We ran r²SCAN on K_{i} in wurtzite BeO [No. 186] (remark: this charge state isn't settled) and found that its nearest-neighbour K–O distance, charge state -1 is 2.10 Å.